Simulation summary

formula & system & functional & remark & thermochemical reaction threshold ΔE(0 K) [eV] \\
\hline
gas-phase ion-pair formation e⁻ + Ir(acac)(CO) → Ir(acac)⁻ + CO⁺ + e⁻ & acac: acetylacetonato & r²SCAN-D4//ωB97X-D3(BJ) & not checked against measurements; a ground state's spin is unsure & 16.53 \\
gas-phase ion-pair formation e⁻ + cyclohexanone → C6H9O⁺ (SMILES O=C1[CH]CCCC1) (rearranged) + H⁻ + e⁻ & - & PBE0-D3(BJ)//ωB97X-D3(BJ) & not checked against measurements & 10.59 \\
the gas-phase dissociative ionization e⁻ + Ir(MeCp)(cod) → Ir(MeCp)⁺ + cod + 2 e⁻ & cod: 1,5-cyclooctadiene & PBE0-D3(BJ)//ωB97X-D3(BJ) & not checked against measurements & 11.58 \\
the gas-phase ion-pair formation e⁻ + CF3OCHF2 → CHF2O⁻ + CF3⁺ + e⁻ & parent molecule: difluoromethyl trifluoromethyl ether & CCSD(T)//ωB97X-D3(BJ) & not checked against measurements & 9.81 \\
gas-phase DEA channel Sc(SH)3 + e⁻ → Sc(SH)2 + SH⁻ & - & PBE0-D3(BJ)//ωB97X-D3(BJ) & not checked against measurements & 1.72 \\
the gas-phase dissociative ionization e⁻ + MoCl2(OEt) → MoCl(OEt)⁺ + Cl + 2 e⁻ & - & r²SCAN-D4//ωB97X-D3(BJ) & not checked against measurements & 11.48 \\
the gas-phase ion-pair formation e⁻ + SnMeI2 → SnI2⁻ + CH3⁺ + e⁻ & - & CCSD(T)//ωB97X-D3(BJ) & not checked against measurements & 8.97 \\
the gas-phase ion-pair formation e⁻ + Si(iBu)F2 → Si(iBu)F⁺ + F⁻ + e⁻ & - & B2GP-PLYP-D3(BJ)//ωB97X-D3(BJ) & not checked against measurements & 9.98 \\
the gas-phase dissociative electron attachment e⁻ + SiF(NCO) → SiF⁻ + NCO & - & PBE0-D3(BJ)//ωB97X-D3(BJ) & not checked against measurements & 3.92 \\
the gas-phase dissociative electron attachment e⁻ + SnH3(NHMe) → SnH2(NHMe)⁻ + H & - & CCSD(T)//ωB97X-D3(BJ) & not checked against measurements & 1.20 \\
gas-phase dissociative ionization e⁻ + Rh(allyl)2 → Rh(allyl)⁺ + allyl + 2 e⁻ & - & ωB97M-V//ωB97X-D3(BJ) & not checked against measurements; unsure, as CCSD(T) disagrees & 9.33 \\
electron-induced dipolar dissociation (DD) of an isolated Ag(N2) molecule into [N2]⁺ and Ag⁻ & - & PBE0-D3(BJ)//ωB97X-D3(BJ) & not checked against measurements & 14.63 \\
the gas-phase dissociative electron attachment e⁻ + Ir(C5Me5)(cod) → Ir(cod) + C5Me5⁻ & cod: 1,5-cyclooctadiene & PBE0-D3(BJ)//ωB97X-D3(BJ) & not checked against measurements & 3.79 \\
the gas-phase dissociative electron attachment e⁻ + AlF3(NCMe) → AlF2(NCMe) + F⁻ & NCMe: acetonitrile & CCSD(T)//ωB97X-D3(BJ) & not checked against measurements & 3.87 \\
gas-phase dissociative electron attachment e⁻ + Ti(NH2)(NMe2) → Ti(NMe2) + NH2⁻ & - & ωB97M-V//ωB97X-D3(BJ) & not checked against measurements; a structure keeps a stray imaginary mode; a ground state's spin is unsure & 3.38 \\
gas-phase dissociative ionization e⁻ + TeH(SMe) → TeH + SMe⁺ + 2 e⁻ & - & r²SCAN-D4//ωB97X-D3(BJ) & not checked against measurements & 11.09 \\